Calculated properties

Formula; Space group; Case; Theory; Result
chalcopyrite ZnGeSb2; I-42d; +3% biaxial strain in the (001) plane, other dimensions held; hybrid DFT (HSE06); "E_strain 19.68 meV per atom; average in-plane stress (σ_xx + σ_yy)/2 (tensile > 0) 3.411 GPa"
Al5InN4As2; R3, no. 146; +2.4% biaxial strain in the (0001) plane, other dimensions held; DFT (PBEsol); "E_strain 15.03 meV per atom; average in-plane stress (σ_xx + σ_yy)/2 (tensile > 0) 6.035 GPa"
InWO4; P2_1/c, no. 14; -3.6% uniaxial strain along [100]; SevenNet-0 (machine-learned potential); "E_strain 3.478 meV per atom; σ (uniaxial, tension positive) -2.624 GPa"
SrBaTe2; P4/mmm, no. 123; -1% uniaxial strain along [001]; DFT (r2SCAN); "E_strain 1.060 meV per atom; σ (uniaxial, tension positive) -0.797 GPa"
B2NP; P-4m2, no. 115; +2.4% biaxial strain in the (110) plane; DFT (PBEsol); "E_strain 15.85 meV per atom; average in-plane stress (σ_xx + σ_yy)/2 (tensile > 0) 12.07 GPa"
V2SiO5; I41/amd; -4.5% uniaxial strain along [001]; MACE-MPA-0 (machine-learned potential); "E_strain 11.50 meV per atom; σ (uniaxial, tension positive) -6.922 GPa"
Zn3Hg2S2Te3; Imm2, no. 44; -2% uniaxial strain along [100]; DFT (PBEsol); "E_strain 2.018 meV per atom; σ (uniaxial, tension positive) -1.203 GPa"
rutile GeO2; P42/mnm; -2% uniaxial strain along [001]; DFT (r2SCAN); "E_strain 5.794 meV per atom; σ (uniaxial, tension positive) -9.774 GPa"
Ge3SeTe2; P3m1, no. 156; +2.4% biaxial strain in the (0001) plane, other dimensions held; DFT (PBEsol); "E_strain 11.10 meV per atom; average in-plane stress (σ_xx + σ_yy)/2 (tensile > 0) 2.851 GPa"
Sr4Te3; R-3m, no. 166; +2% uniaxial strain along [11-20], other dimensions held; DFT (PBEsol); "E_strain 2.196 meV per atom; σ (uniaxial, tension positive) 0.878 GPa"
TiPdGe; F-43m; +0.75% biaxial strain in the (110) plane; DFT (r2SCAN); "E_strain 1.391 meV per atom; average in-plane stress (σ_xx + σ_yy)/2 (tensile > 0) 1.821 GPa"
pyrochlore lutetium titanate; -; -1% uniaxial strain along [001]; DFT (PBEsol); "E_strain 1.062 meV per atom; σ (uniaxial, tension positive) -3.022 GPa"
Sn2ZrS3Se3; P3m1, no. 156; +1.5% uniaxial strain along [11-20]; r²SCAN+D3(BJ)-ATM; "E_strain 1.899 meV per atom; σ (uniaxial, tension positive) 1.621 GPa"
AlBN2; P3m1; +1% biaxial strain in the (0001) plane; DFT (r2SCAN); "E_strain 2.656 meV per atom; average in-plane stress (σ_xx + σ_yy)/2 (tensile > 0) 5.560 GPa"
silver aluminate; P6_3/mmc, no. 194; +3% uniaxial strain along [0001], other dimensions held; DFT (r2SCAN); "E_strain 14.55 meV per atom; σ (uniaxial, tension positive) 13.50 GPa"
InGaAl2P4; Cm; -3% biaxial strain in the (001) plane; MACE-MPA-0+D3(BJ) (machine-learned potential); "E_strain 16.44 meV per atom; average in-plane stress (σ_xx + σ_yy)/2 (tensile > 0) -4.071 GPa"